Within DFT (r2SCAN), β-Ga2O3 (C2/m) with Ti on 8.33% of the Ga sites (3.2×10²¹ cm⁻³) (periodic array of neutral dopants, site beside 6 O, at the undoped r2SCAN lattice, no spin-orbit coupling) (remark: the same calculation in HSE06 missed its lab check; the band is ill-defined, so it's taken as rigid; dopant states pin the Fermi level, so the carrier count is an estimate) is found to have an E$_{F}$ − E$_{V}$ of 3.504 eV and a blue shift of the absorption edge of 0.540 eV.